DFT results

When a Si atom occupying a Ge lattice site in A15 V$_{3}$Ge (1 of 8 replaced) is calculated with DFT (PBEsol), the substitution energy is -0.53 eV.
When Si$_{3}$C (P$\bar{4}$m2, #115) is calculated with GFN1-xTB (tight binding) (remark: doubtful: the cell and its end members may not have kept one structure), the ΔH$_{mix}$ from the Fd$\bar{3}$m end members C and Si is 243.8 meV per atom.